Simulation summary

Formula & Space group & System & Method & Remark & Isotropic ⁴³Ca hyperfine coupling a [MHz] & Anisotropic ⁴³Ca hyperfine constant b (A∥ = a + 2b) [MHz] \\
\hline
monoclinic ZrO$_{2}$ & - & Ca–Ta defect pair (CaZr–TaZr), charge -2, spin 1/2, about C1 symmetry, nucleus: Ca with 7 O at 2.22 to 2.43 Å, part of the defect, 3.31 Å from the atom with the most spin & r²SCAN on HSE06 geometries & the isotropic part lacks core polarization & -0.10 & -0.11 \\
wurtzite AlN & P63mc & Ca on Al's site next to Zr on Al's site, charge -1, spin 1/2, about Cs symmetry, nucleus: Ca with 4 N at 2.19 to 2.26 Å, part of the defect, 3.23 Å from the atom with the most spin & PBEsol on HSE06 geometries & the isotropic part lacks core polarization & 0.31 & -0.75 \\
cubic Y2O3 & Ia-3 & Ca on Y's site, charge 0, spin 1/2, on the Y site with 6 O at a mean 2.28 Å, about C1 symmetry, nucleus: Ca with 6 O at 2.29 to 2.52 Å, part of the defect, 2.52 Å from the atom with the most spin & PBEsol on HSE06 geometries & a lower, rearranged state exists; the isotropic part lacks core polarization & 1.18 & -0.50 \\